{"formula": "Ti6SeS5", "sg": "P-6m2", "case": "ε_biax = +1.5% in the (0001) plane", "xc": "PET-OMat-S (machine-learned potential)", "energy difference ΔE with respect to the unstrained lattice [meV atom⁻¹]": 3.488, "mean in-plane normal stress in the tension-positive convention [GPa]": 2.381}
{"formula": "BaSr2Ti3O9", "sg": "P4/mmm", "case": "uniaxial strain ε = +3% along [110]", "xc": "rigid-ion Morse (force field)", "energy difference ΔE with respect to the unstrained lattice [meV atom⁻¹]": 8.069, "uniaxial normal stress (compression negative) [GPa]": 6.843}
{"formula": "YSc2InN4", "sg": "I-4m2", "case": "ε_biax = +0.75% in the (001) plane", "xc": "GGA-PBEsol", "energy difference ΔE with respect to the unstrained lattice [meV atom⁻¹]": 1.553, "mean in-plane normal stress in the tension-positive convention [GPa]": 2.656}
{"formula": "Mn2Fe2PdNi3", "sg": "P4mm", "case": "uniaxial strain ε = +0.75% along [001]", "xc": "PET-OMat-S (machine-learned potential)", "energy difference ΔE with respect to the unstrained lattice [meV atom⁻¹]": 0.224, "uniaxial normal stress (compression negative) [GPa]": 0.709}